| formula | space group | method | calculated VBM–CBM gap [eV] |
|---|---|---|---|
| CuPdTe3 | P4/nmm | r2SCAN+rVV10 | 0.00 |